Calculations on Sc4Ir2CuZn (R-3m, #166) with r²SCAN (remark: metallic, and in good metals electrons carry most of the heat) yield a ratio of bulk to shear moduli (K/G) of 2.75, a longitudinal speed of sound of 4.81 km/s, a transverse speed of sound of 2.38 km/s, an average speed of sound of 2.67 km/s, a characteristic Debye temperature Θ of 309 K and a κ_min of 0.80 W/(m K).
Calculations on Zr4IrCu (Cmmm, #65) with r²SCAN (remark: metallic, and in good metals electrons carry most of the heat) yield a ratio of bulk to shear moduli (K/G) of 2.46, a longitudinal speed of sound of 4.88 km/s, a transverse speed of sound of 2.51 km/s, an average speed of sound of 2.81 km/s, a characteristic Debye temperature Θ of 312 K and a κ_min of 0.76 W/(m K).
With r²SCAN, we obtain for Y12Ni6Bi (Im-3, #204) (remark: metallic, and in good metals electrons carry most of the heat) a ratio of bulk to shear moduli (K/G) of 2.07, a longitudinal speed of sound of 4.08 km/s, a transverse speed of sound of 2.21 km/s, an average speed of sound of 2.47 km/s, a characteristic Debye temperature Θ of 253 K and a κ_min of 0.56 W/(m K).
Calculations on ScHfNb (P4/nmm, #129) with r²SCAN (remark: metallic, and in good metals electrons carry most of the heat) yield a ratio of bulk to shear moduli (K/G) of 2.20, a longitudinal speed of sound of 4.26 km/s, a transverse speed of sound of 2.27 km/s, an average speed of sound of 2.53 km/s, a characteristic Debye temperature Θ of 270 K and a κ_min of 0.63 W/(m K).
With r²SCAN, we obtain for Ag5Au3S4 (P1) a ratio of bulk to shear moduli (K/G) of 4.32, a longitudinal speed of sound of 2.26 km/s, a transverse speed of sound of 0.95 km/s, an average speed of sound of 1.08 km/s, a characteristic Debye temperature Θ of 113 K and a κ_min of 0.29 W/(m K).
With r²SCAN, we obtain for LaCuO2 (P63/mmc, #194) a ratio of bulk to shear moduli (K/G) of 4.06, a longitudinal speed of sound of 5.17 km/s, a transverse speed of sound of 2.22 km/s, an average speed of sound of 2.51 km/s, a characteristic Debye temperature Θ of 285 K and a κ_min of 0.78 W/(m K).
With r²SCAN, we obtain for LaCoCuP2 (I-4m2, #119) (remark: metallic, and in good metals electrons carry most of the heat) a ratio of bulk to shear moduli (K/G) of 1.95, a longitudinal speed of sound of 5.23 km/s, a transverse speed of sound of 2.89 km/s, an average speed of sound of 3.22 km/s, a characteristic Debye temperature Θ of 374 K and a κ_min of 0.94 W/(m K).
With r²SCAN, we obtain for ScCo2NiC (P4/mmm, #123) (remark: metallic, and in good metals electrons carry most of the heat) a ratio of bulk to shear moduli (K/G) of 2.10, a longitudinal speed of sound of 6.73 km/s, a transverse speed of sound of 3.63 km/s, an average speed of sound of 4.06 km/s, a characteristic Debye temperature Θ of 536 K and a κ_min of 1.5 W/(m K).
With r²SCAN, we obtain for SrSi(BO3)2 (R-3) a ratio of bulk to shear moduli (K/G) of 2.01, a longitudinal speed of sound of 7.89 km/s, a transverse speed of sound of 4.32 km/s, an average speed of sound of 4.81 km/s, a characteristic Debye temperature Θ of 661 K and a κ_min of 2.0 W/(m K).
With r2SCAN+rVV10, we obtain for Ba3(BO3)Br3 (P-1) a ratio of bulk to shear moduli (K/G) of 2.83, a longitudinal speed of sound of 3.34 km/s, a transverse speed of sound of 1.64 km/s, an average speed of sound of 1.84 km/s, a characteristic Debye temperature Θ of 189 K and a κ_min of 0.44 W/(m K).
With r2SCAN+U, we obtain for Y2MnF8 (C2/m, #12) a ratio of bulk to shear moduli (K/G) of 2.05, a longitudinal speed of sound of 5.51 km/s, a transverse speed of sound of 3.00 km/s, an average speed of sound of 3.34 km/s, a characteristic Debye temperature Θ of 437 K and a κ_min of 1.2 W/(m K).
Calculations on Sr2RhZn2 (C2/m, #12) with r²SCAN (remark: metallic, and in good metals electrons carry most of the heat) yield a ratio of bulk to shear moduli (K/G) of 2.22, a longitudinal speed of sound of 3.43 km/s, a transverse speed of sound of 1.82 km/s, an average speed of sound of 2.03 km/s, a characteristic Debye temperature Θ of 205 K and a κ_min of 0.45 W/(m K).